NiCu2Al (11-20) surface (R-3m), 5.2 Å film / r2SCAN / calculated band gap 0.00 eV
Heusler VMn2Al (Fm-3m), (110) surface, 10.1 Å film / PBEsol (remark: doubtful) / calculated band gap 0.00 eV